formula	system	theory	remark	result
oxygen vacancy (V_O) in amorphous InGaZnO₄ quenched at 270 K/ps	mean over O sites bonded to 2 Ga + 2 Zn	r²SCAN	a learned potential made the glass; not checked against measurements	energy referenced to the average over O sites, charge +2 0.09 eV
V_O defect in amorphous In-Ga-Zn oxide, In/Ga/Zn = 1/3/2	mean over O sites bonded to 2 In + 1 Ga	r²SCAN	a learned potential made the glass; not checked against measurements	energy referenced to the average over O sites, charge +2 -0.11 eV
H interstitial in 1:2:1 (In:Ga:Zn) amorphous In-Ga-Zn oxide	mean over O sites bonded to 1 In + 1 Ga + 1 Zn	r²SCAN	a learned potential made the glass; not checked against measurements	energy referenced to the average over O sites, charge +1 -0.21 eV